First-principles data

We ran r²SCAN on Zn2Cu5Si (I4/mmm, No. 139) and found that its shear modulus is 42 GPa and its Young's modulus is 116 GPa.
When rhombohedral In2ZnS4 (R3m, No. 160) is calculated with r2SCAN+rVV10, the shear modulus is 21 GPa and the Young's modulus is 55 GPa.
We ran r²SCAN on Ni5Li (C2/m, No. 12) and found that its shear modulus is 82 GPa and its Young's modulus is 212 GPa.
We ran r²SCAN on HgO (I4/mmm, No. 139) and found that its shear modulus is 12 GPa and its Young's modulus is 36 GPa.
We ran r2SCAN+U on Mn3O2F4 (P42/mnm) and found that its shear modulus is 40 GPa and its Young's modulus is 106 GPa.
We ran r²SCAN on Ti6ZnN4 (Cmcm, No. 63) and found that its shear modulus is 127 GPa and its Young's modulus is 319 GPa.
When ordered PdSe0.5S0.5 (P-4m2, No. 115) is calculated with r2SCAN+rVV10, the shear modulus is 15 GPa and the Young's modulus is 44 GPa.
When ZnBa (Pm-3m, No. 221) is calculated with r²SCAN, the shear modulus is 16 GPa and the Young's modulus is 38 GPa.